DFT results

- Ge4PbSi4Sn3 in P1, triclinic: WC (remark: doubtful: it includes the strain energy of another functional's geometry) enthalpy of mixing ΔH_mix from the C2/m end members SnGeSi and PbGeSi 4.231 meV per atom